DFT results

hexagonal Ra₂CuAsF₂ in #194 by PBEsol -> formation energy per atom -2.18 eV per atom
Sc2Pt3In in P-3m1 by r2SCAN -> formation energy per atom -1.13 eV per atom
CsZnCl3 in R3m by r2SCAN -> formation energy per atom -1.74 eV per atom
PdS in P42/mmc by r²SCAN+rVV10 -> formation energy per atom -0.44 eV per atom; vs observed: PdS (P42/m): formation enthalpy -18 kcal/mol, or -0.39 eV/atom (298 K)
RbZnVO4 in Pna21 by r2SCAN -> formation energy per atom -2.31 eV per atom
BaPtGeH in P3m1 by r2SCAN -> formation energy per atom -0.65 eV per atom
orthorhombic Rb₂TlSn₃F₉ in #38 by r2SCAN -> formation energy per atom -2.51 eV per atom
orthorhombic Sr₂IrB in #64 by r2SCAN -> formation energy per atom -0.39 eV per atom
rhombohedral Ca₂Ag₂Be₁₅ in #166 by r2SCAN -> formation energy per atom 0.10 eV per atom
orthorhombic MgPdAl in #63 by r2SCAN -> formation energy per atom -0.63 eV per atom
hexagonal zirconium monoxide by r2SCAN -> formation energy per atom -2.91 eV per atom
rhombohedral KLiNb₂O₆ in #146 by r²SCAN+rVV10 -> formation energy per atom -2.77 eV per atom